First-principles data

monoclinic Al2Se5 (C2/m), -2% strain applied along the [010] axis by HSE06+D3(BJ) → elastic strain energy 3.080 meV atom⁻¹, uniaxial tensile stress (negative in compression) -2.139 GPa
2H-Si, biaxial ε_∥ = -2%, (11-20) plane by SCC-DFTB (tight binding) → elastic strain energy 11.02 meV atom⁻¹, average in-plane normal stress (+ tensile, − compressive) -4.408 GPa
SiGe7 (P-4m2), -3% uniaxial strain along [110], other dimensions held by GGA-PBEsol → elastic strain energy 7.931 meV atom⁻¹, uniaxial tensile stress (negative in compression) -3.826 GPa
hexagonal CdBaOSe (P6_3mc), biaxial ε_∥ = +1.5%, (0001) plane by r²SCAN → elastic strain energy 3.377 meV atom⁻¹, average in-plane normal stress (+ tensile, − compressive) 1.399 GPa
vacancy-ordered double perovskite Rb2SnCl6 (Fm-3m), +2% uniaxial strain along [001] by r²SCAN → elastic strain energy 0.542 meV atom⁻¹, uniaxial tensile stress (negative in compression) 0.302 GPa
WN2 (Fd-3m), +3.6% biaxial strain in the (001) plane, other dimensions held by PET-OMAD-S (machine-learned potential) → elastic strain energy 50.29 meV atom⁻¹, average in-plane normal stress (+ tensile, − compressive) 8.100 GPa
monoclinic Ga2AlAg3O6 (C2/m), uniaxial [001] strain of +2%, laterally clamped by MS1 → elastic strain energy 5.409 meV atom⁻¹, uniaxial tensile stress (negative in compression) 7.369 GPa
Cd5Sn3Se8 (R-3m), +3% biaxial strain in the (0001) plane by PET-OMat-S (machine-learned potential) → elastic strain energy 11.20 meV atom⁻¹, average in-plane normal stress (+ tensile, − compressive) 2.313 GPa
monoclinic InNaK2I4 (P2/m), -0.75% strain applied along the [010] axis by r2SCAN+rVV10 → elastic strain energy 0.087 meV atom⁻¹, uniaxial tensile stress (negative in compression) -0.092 GPa
Sr2CN2F2 (P-3m1), -1% uniaxial strain along [1-100] by optPBE-vdW → elastic strain energy 0.421 meV atom⁻¹, uniaxial tensile stress (negative in compression) -0.654 GPa
cubic ZnNiCoZr (F-43m), +0.5% strain applied along the [111] axis by PET-OMat-S (machine-learned potential) → elastic strain energy 0.197 meV atom⁻¹, uniaxial tensile stress (negative in compression) 0.872 GPa
LaCoH6 (R-3m), -0.5% biaxial strain in the (0001) plane by r²SCAN → elastic strain energy 0.234 meV atom⁻¹, average in-plane normal stress (+ tensile, − compressive) -0.905 GPa
trigonal CdMgSSe (P3m1), biaxial ε_∥ = -0.5%, (0001) plane by GGA-PBEsol → elastic strain energy 0.417 meV atom⁻¹, average in-plane normal stress (+ tensile, − compressive) -0.435 GPa
Sc4Se3STe2 (C2), +2% biaxial strain in the (010) plane by r²SCAN → elastic strain energy 7.974 meV atom⁻¹, average in-plane normal stress (+ tensile, − compressive) 2.340 GPa
trigonal Al2GaIn3N6 (P3m1), biaxial ε_∥ = +1.2%, (0001) plane by AM05 → elastic strain energy 3.358 meV atom⁻¹, average in-plane normal stress (+ tensile, − compressive) 3.522 GPa
rhombohedral PbZrCaSrO6 (R3), +1.6% strain applied along the [1-100] axis by r²SCAN → elastic strain energy 2.031 meV atom⁻¹, uniaxial tensile stress (negative in compression) 2.895 GPa